Computed values

selenium monosulfide (space group No. 1), +2% biaxial strain in the (001) plane / HSE06+D3 / V/N 30 Å³ per atom
RuCo6Ag3 (space group P3m1), +2.4% uniaxial strain along [1-100] / HSE06 / D(E) averaged from about 0.2 eV below to about 0.2 eV above E_F 0.328 states/eV per atom / spin polarisation near the Fermi level -27.50 % / highest spin magnetic moment among all atomic sites 2.371 Bohr magnetons
MgMo5Se8 (space group No. 216) / PET-OMat-S (machine-learned potential) / V/N 22 Å³ per atom
Nb2Sn3S10 (space group No. 12) / r²SCAN / calculated bandgap energy 0.2 eV
BaZrPb2O6 (space group No. 99) / HSE06 / ρ 8.155 g/cm³ / mean nearest-neighbour distance 2.212 Å / length of lattice vector a 4.208 Å / unit cell dimension c 8.496 Å / average distance from the Zr site to its first coordination shell 2.012 Å
TeAsI (space group P21/m) / rev-vdW-DF2 / V/N 33 Å³ per atom
ZrNbMn2 (space group No. 141), spins alternating (110) planes / PBEsol / magnetic moment 0.0 Bohr magnetons per atom
GeBiSbTe4 (space group No. 8), -3.6% biaxial strain in the (100) plane / rev-vdW-DF2 / V/N 31 Å³ per atom